DFT results

* NbW2Mo8 [C2/m], neutral W vacancy, 33-atom cell, from the pure elements: PET-MAD-S 1.6 (machine-learned potential) formation energy 3.15 eV